Calculated properties

r²SCAN gives In4Al2B2Sb7As [Imm2] an average Sb nearest-neighbor distance of 2.457 angstrom.